DFT results

[r2SCAN meta-GGA] Sc5HfN4, (100) surface slab, about 13 Å thick (on the ordered crystal's own axes), with Al for the outermost Sc: DOS near E_F (about ±0.2 eV) = 0.439 states/eV per atom
[GGA-PBEsol] monoclinic Cs2Po5 in No. 12: DOS near E_F (about ±0.2 eV) = 0.122 states/eV per atom, VRH shear modulus G = 7.60 GPa, aggregate Young's modulus Y (VRH) = 20.23 GPa, Poisson's ratio from the Hill-averaged bulk and shear moduli = 0.331, v_L (polycrystal) = 2.064 km s⁻¹, transverse wave speed c_T in a polycrystalline solid = 1.037 km s⁻¹
[HSE06 hybrid DFT] ScRuPtSn in I-4m2, (100) surface, 10.7 Å film: DOS near E_F (about ±0.2 eV) = 0.352 states/eV per atom
[HSE06 hybrid DFT] tetragonal Co4Ni5(1 0 0) slab in No. 139, 7.4 Å film: DOS near E_F (about ±0.2 eV) = 0.137 states/eV per atom, spin polarization around the Fermi energy = 50.07 %, maximum local spin moment = 2.263 μB
[HSE06 hybrid DFT] tetragonal Ti4Mo in No. 87: DOS near E_F (about ±0.2 eV) = 1.121 states/eV per atom
[r²SCAN+SOC] trigonal ScHfN in No. 156: DOS near E_F (about ±0.2 eV) = 0.676 states/eV per atom, avg. Fermi velocity v_F = 2.899 10⁵ m/s
[r²SCAN+SOC] orthorhombic TaW2Mo(0 1 0) slab in No. 44, 4.5 Å film: DOS near E_F (about ±0.2 eV) = 1.081 states/eV per atom
[r2SCAN meta-GGA] SrAu2AgGe, (010) surface slab, about 9 Å thick ({100} on the underlying tetragonal axes), with Sn for the outermost Ge: DOS near E_F (about ±0.2 eV) = 0.466 states/eV per atom
[HSE06 hybrid DFT] cubic TaMnRuGa(1 1 0) slab in No. 216, 4.3 Å film: DOS near E_F (about ±0.2 eV) = 0.289 states/eV per atom, spin polarization around the Fermi energy = 34.41 %, maximum local spin moment = 3.792 μB
[HSEsol] tetragonal HfPtNiZn(1 0 0) slab in No. 119, 5.9 Å film: DOS near E_F (about ±0.2 eV) = 0.536 states/eV per atom
[HSE06 hybrid DFT] Y3Ag8, (001) surface slab, about 11 Å thick ({210} on the underlying cubic axes), with Li for the outermost Ag: DOS near E_F (about ±0.2 eV) = 0.387 states/eV per atom
[HISS] MnFeSn4 in I422, (100) surface, 12.9 Å film: DOS near E_F (about ±0.2 eV) = 0.344 states/eV per atom, spin polarization around the Fermi energy = -21.57 %, maximum local spin moment = 4.196 μB
[DFT-LDA] trigonal In3Cu2Co2Sb3(11-20) slab in No. 156, 8.3 Å film: DOS near E_F (about ±0.2 eV) = 0.614 states/eV per atom
[GGA-PBEsol] hexagonal YRhIn(10-10) slab in No. 189, 6.4 Å film (remark: doubtful): DOS near E_F (about ±0.2 eV) = 0.651 states/eV per atom
[DFT-LDA] rhombohedral Sc4RhNi2(0001) slab in No. 166, 21.6 Å film: DOS near E_F (about ±0.2 eV) = 0.622 states/eV per atom
[DFT-LDA] ScZr2Co, (100) surface slab, about 9 Å thick (on the ordered crystal's own axes): DOS near E_F (about ±0.2 eV) = 1.409 states/eV per atom
[HISS] tetragonal Ti3Mo2Pt(1 1 0) slab in No. 123, 4.4 Å film: DOS near E_F (about ±0.2 eV) = 0.959 states/eV per atom
[N12] orthorhombic BaCo2Ga5(1 0 0) slab in No. 71, 10.1 Å film: DOS near E_F (about ±0.2 eV) = 0.679 states/eV per atom
[GAM] monoclinic Mg4CuIn(0 0 1) slab in No. 15, 9.9 Å film: DOS near E_F (about ±0.2 eV) = 0.430 states/eV per atom
[BEEF-vdW] TiV5, (110) surface slab, about 14 Å thick ({211} on the underlying cubic axes), with Nb for the outermost V: DOS near E_F (about ±0.2 eV) = 1.470 states/eV per atom
[N12] hexagonal RhIn2(10-10) slab in No. 189, 12.8 Å film: DOS near E_F (about ±0.2 eV) = 0.502 states/eV per atom
[WC] tetragonal MgY5Sc4(1 1 0) slab in No. 123, 7.3 Å film: DOS near E_F (about ±0.2 eV) = 2.112 states/eV per atom
[HSE06 hybrid DFT] tetragonal Cr3Pd2(1 1 0) slab in No. 139, 3.9 Å film: DOS near E_F (about ±0.2 eV) = 0.774 states/eV per atom
[GGA-PBEsol] hexagonal Mg2FeGa3(10-10) slab in No. 194, 9.0 Å film: DOS near E_F (about ±0.2 eV) = 0.523 states/eV per atom, spin polarization around the Fermi energy = -22.48 %, maximum local spin moment = 1.355 μB